Simulation summary

We ran MACE-MPA-0 (machine-learned potential) on PdNi3 (Cmmm) and found that its lowest zone-centre optic mode frequency (negative when imaginary) is 100.1 cm-1.

We ran MACE-MPA-0 (machine-learned potential) on Ga2SbBi (R3m) (on the lattice of Al2SbBi) and found that its lowest zone-centre optic mode frequency (negative when imaginary) is 42.98 cm-1.

When Co1 Ni1 Si4 (P4/mmm) (under uniaxial strain of -2% in the [001] direction) is calculated with DFT-PBE, the lowest zone-centre optic mode frequency (negative when imaginary) is 167.5 cm-1.

When ordered Sb0.5As1.5Ga (P3m1) is calculated with PET-OMAD-S (machine-learned potential), the lowest zone-centre optic mode frequency (negative when imaginary) is 27.22 cm-1.

When ScIn2GaO6 (R3) (-3.6% biaxial strain in the (0001) plane, other dimensions held) is calculated with SevenNet-l3i5 (machine-learned potential), the lowest zone-centre optic mode frequency (negative when imaginary) is 139.8 cm-1.

When Ge1 Ir1 Ru1 Si1 (P4mm) is calculated with SevenNet-0 (machine-learned potential) (remark: doubtful: it relaxed to a cell whose proportions differ from the given one's by over 8%), the lowest zone-centre optic mode frequency (negative when imaginary) is -90.74 cm-1.

We ran DFT-PBEsol on Bi1 Ge1 Mg1 N1 (P3m1) and found that its lowest zone-centre optic mode frequency (negative when imaginary) is 83.67 cm-1.

We ran PET-MAD-S 1.6 (machine-learned potential) on ordered AlP0.25As0.5Sb0.25 (P3m1) (fixed Ga4PAs2Sb cell) and found that its lowest zone-centre optic mode frequency (negative when imaginary) is 52.86 cm-1.

When Ag1 Ge1 Pd2 (Fm-3m) is calculated with PET-OMat-S (machine-learned potential), the lowest zone-centre optic mode frequency (negative when imaginary) is 108.8 cm-1.

We ran PET-OMAD-S (machine-learned potential) on a sheet of WTe2 and found that its lowest zone-centre optic mode frequency (negative when imaginary) is 119.7 cm-1.

We ran PET-OMat-S (machine-learned potential) on double perovskite Ba2ScNbO6 and found that its lowest zone-centre optic mode frequency (negative when imaginary) is 97.07 cm-1.

We ran SevenNet-l3i5 (machine-learned potential) on La1 Mg7 (P4/mmm) ((001) plane strained biaxially by -1%) and found that its lowest zone-centre optic mode frequency (negative when imaginary) is 83.75 cm-1.